First-principles data

Task: estimate the GGA-PBEsol result for CaTlAlS4 (Cmcm) (remark: doubtful).
Answer: hole effective mass (harmonic mean over directions) 1.373 mₑ

Q: What does r²SCAN give for tetragonal Cl4I2Rb2Se (No. 139) (remark: doubtful)?
A: The hole effective mass (harmonic mean over directions) is 1.790 mₑ.

Task: estimate the LDA result for rhombohedral AlAs5B2Ga2 (No. 160) (remark: doubtful: the gap is so narrow that the bands may be inverted).
Answer: hole effective mass (harmonic mean over directions) 0.162 mₑ

Task: estimate the TM result for CdHgZn4S4Se2 (Cm) (remark: doubtful).
Answer: hole effective mass (harmonic mean over directions) 0.307 mₑ

Task: estimate the GGA-PBEsol result for orthorhombic Bi4O4Se3 (No. 38) (remark: doubtful).
Answer: hole effective mass (harmonic mean over directions) 0.406 mₑ

Q: What does GGA-PBEsol give for Mg2HgZn3S6 (P3m1)?
A: The hole effective mass (harmonic mean over directions) is 0.503 mₑ, the shear modulus (VRH average) is 22.98 GPa, the Young's modulus (Voigt–Reuss–Hill average) is 61.83 GPa, the C11 is 102.7 GPa and the C12 is 49.40 GPa.

Task: estimate the r²SCAN result for trigonal Ba3OTe2 (No. 164).
Answer: hole effective mass (harmonic mean over directions) 0.487 mₑ

Q: What does SOGGA11 give for LuTaO4 (C2/m) (remark: doubtful)?
A: The hole effective mass (harmonic mean over directions) is 4.284 mₑ.

Task: estimate the LDA (VWN) result for hexagonal AcCsSe2 (No. 194).
Answer: hole effective mass (harmonic mean over directions) 0.898 mₑ

Q: What does r²SCAN give for tetragonal LiNSSr2 (No. 123)?
A: The hole effective mass (harmonic mean over directions) is 0.749 mₑ and the median energy of optical excitations is 5.390 eV.

Q: What does LDA give for monoclinic SSc4SeTe4 (No. 6)?
A: The hole effective mass (harmonic mean over directions) is 0.235 mₑ.

Task: estimate the r²SCAN result for Ba3SiO5 (P-43m) (remark: doubtful).
Answer: hole effective mass (harmonic mean over directions) 1.034 mₑ